Computed values

MgZn2Si2GeP6 in Cm was studied in PBEsol, where its E_mix (ref. Mg3Si2GeP6 and Zn3Si2GeP6, both P31m) equals 4.869 meV atom⁻¹.